crystal, space group, functional, result
Tl4Ho3PuS8, R-3m, r2SCAN+rVV10, "magnitude of the Pu spin magnetic moment with spin-orbit coupling, excluding 4f moments 4.52 μ_B"
Ba2O6PrW, C2/m, r2SCAN+U, "magnitude of the W spin magnetic moment with spin-orbit coupling, excluding 4f moments 0.40 μ_B"
Ra2PmRuO6, Fm-3m, r2SCAN, "magnitude of the Ru spin magnetic moment with spin-orbit coupling, excluding 4f moments 1.58 μ_B"
N4Nd3Pu, P2/c, r2SCAN, "magnitude of the Pu spin magnetic moment with spin-orbit coupling, excluding 4f moments 3.79 μ_B"
O12PuTm6, R-3, r2SCAN, "magnitude of the Pu spin magnetic moment with spin-orbit coupling, excluding 4f moments 1.88 μ_B; net non-4f spin moment including spin–orbit interaction 1.87 μB per formula unit"
double perovskite Ba2HoO6Os, -, r2SCAN, "magnitude of the Os spin magnetic moment with spin-orbit coupling, excluding 4f moments 1.30 μ_B"
CoSb3Sm, Pbcm, r2SCAN, "magnitude of the Co spin magnetic moment with spin-orbit coupling, excluding 4f moments 0.22 μ_B"
Sm5Pt2O12, C2/m, r2SCAN, "magnitude of the Pt spin magnetic moment with spin-orbit coupling, excluding 4f moments 0.14 μ_B; net non-4f spin moment including spin–orbit interaction 0.76 μB per formula unit"